Task: estimate the PBEsol barriers and modes in the five-frequency model result for copper containing trace antimony at 200 °C.
Answer: log₁₀ solute diffusivity (cm²/s) -20.34

Q: What does PBEsol barriers and modes in the five-frequency model give for Tl in Cu at 100 °C and −1.5 GPa (remark: positive pressure is hydrostatic tension)?
A: The log₁₀ solute diffusivity (cm²/s) is -27.01.